Simulation summary

At the optB88-vdW//rev-vdW-DF2 level, CH3C(C)(CH3)NH2(a) → CH3C(C)CH3(a) + NH2(a) on the rhodium (111) surface (remark: the same calculation in rev-vdW-DF2 missed its lab check) shows an activation energy from the adsorbed reactant of 0.97 eV.
According to B2GP-PLYP-D3(BJ)//ωB97X-D3(BJ), the gas-phase dissociation EtPO3H2 → CH2P(O)(OH)2 + CH3 (parent molecule: ethylphosphonic acid) (remark: not checked against measurements) has a bond strength (BDE, 0 K) of 3.76 eV.
At the RPBE on r2SCAN+rVV10 geometries level, (0001)-oriented wurtzite-type GaN between Ti-terminated TiB2(0001) electrodes at zero bias (ferroelectric: 8 cation layers, single domain, electrodes: AlB2-type TiB2 strained to the ferroelectric, interfaces: abrupt) (remark: the same calculation in r2SCAN+rVV10 missed its lab check; the electrode is strained by up to 5.2%; carriers spilled into the film in r2SCAN+rVV10, so barriers and fields reflect a pinned band edge, not the interface; includes any change in the interface's bonding) shows a Φ_n(P away from electrode) − Φ_n(P toward electrode) of -0.90 eV.
At the DFT (r2SCAN) level, the Σ3 (55-1)/(117)[1-10] asymmetric tilt grain boundary in fcc Cu shows a r_void,max (void center to nearest nucleus) of 1.90 Å.
According to DFT (r2SCAN), an a-HfO2 film with TiN(001) top and bottom electrodes and 5.2 × 10¹⁴ extra O atoms/cm² (interface number 1) (remark: one small model of the interface; the same calculation in HSE06 failed its lab check on electron barriers) has a valence band offset between the electrode Fermi level and the oxide VBM of 2.06 eV.
According to DFT (r2SCAN), an O atom (bonded to 1 In and 3 Ga; to 1 In and 2 Ga without the defect; 3.07 Å from the defect) at an O vacancy holding two H (charge +2; as one H on metal and a hydroxyl; the missing O was bonded to 3 Ga; nearest metals Ga at 2.0 Å, Ga at 2.2 Å, Ga at 2.6 Å, Ga at 3.2 Å and Ga at 3.4 Å) in amorphous In-Ga oxide (In:Ga = 1:5) (remark: such values missed their lab check; a learned potential made the glass) has a ¹⁷O QCC (C_Q) of 3.26 MHz and an asymmetry parameter η of the electric field gradient tensor of 0.16.
According to LAK on r2SCAN geometries, an O atom (bonded to 1 In, 1 Ga and 2 Zn; 2.73 Å from the defect) at interstitial H (charge -1; as H on metal; nearest metals In at 2.0 Å, In at 2.0 Å, Zn at 2.4 Å, Zn at 2.9 Å and In at 3.1 Å) in amorphous InGaZnO4 of low density (5.53 g/cm³) (remark: such values missed their lab check; a learned potential made the glass; usually not the lowest form at this charge) has a ¹⁷O QCC (C_Q) of -2.53 MHz.
At the DD-PBE0 on HSE06 geometries level, a fluorine interstitial defect neighboring a substitutional gold atom in diamond cubic Si in Fd-3m (charge -1, spin 1/2, about Cs symmetry, nucleus: Si with 3 Si at 2.31 to 2.33 Å and 1 Au at 2.34 Å, 4.03 Å from the atom with the most spin, mean of 2 alike) (remark: sensitive to the k-mesh) shows a Voronoi spin population of the atom of 0.059 electrons.
According to PBEsol (partly with r2SCAN force constants) + T-matrix and Boltzmann transport, phosphorus incorporated on the oxygen sublattice in MgO in Fm-3m ([defect] = 1×10²⁰ cm⁻³, q = -1, ignoring scattering from mobile carriers) (remark: the same calculation in r2SCAN missed its lab check on dopants that give free carriers) has an average mass-only phonon-defect scattering rate at 2 THz of 0.037 ns⁻¹, an average mass-only phonon-defect scattering rate at 3 THz of 0.20 ns⁻¹, an average mass-only phonon-defect scattering rate at 4 THz of 0.67 ns⁻¹, an average mass-only phonon-defect scattering rate at 6 THz of 4.4 ns⁻¹, an average mass-only phonon-defect scattering rate at 8 THz of 10 ns⁻¹ and an average mass-only phonon-defect scattering rate at 12 THz of 20 ns⁻¹.
According to DFT (r2SCAN), an In atom (bonded to 6 O; 3.99 Å from the defect) at interstitial H (charge -1; as H on metal; nearest metals In at 1.9 Å, In at 1.9 Å, In at 3.1 Å, Zn at 3.1 Å and Zn at 3.2 Å) in a-In-Zn-O (cation ratio In:Zn = 1:2) (remark: such values missed their lab check, which had only other elements; a learned potential made the glass; usually not the lowest form at this charge) has a C_Q (e²qQ/h) of ¹¹⁵In of 327 MHz and an asymmetry parameter η of the electric field gradient tensor of 0.34.
At the HISS + one-dimensional multiphonon theory with HSE06 coupling level, carbon incorporated on the oxygen sublattice in β-Ga2O3 (oxygen site having 3 gallium neighbours, mean distance 1.87 Å, excess of spin-up over spin-down worth 1 μB at charge +1 and 0 μB at charge 0) (remark: one charge is never the lowest (negative U); the host also self-traps holes; from an extrapolated curve; depends on where the coupling is taken; such values missed their lab check badly, and real capture can be far faster) shows a direct NMP hole capture cross section, 300 K, charge state 0 of 2e-18 cm².
At the binary-encounter-Bethe (BEB) theory on Hartree-Fock orbitals with an ωB97M-V threshold level, gaseous RuO3F2 (name: difluorotrioxoruthenium) (remark: not checked against measurements; its ionization threshold is unsure; Hartree-Fock's electronic state may differ from DFT's; spin-contaminated) shows a peak value of the total electron ionisation cross-section Q_ion of 8.52 Å² and an electron energy at the ionization cross section maximum of 119 eV.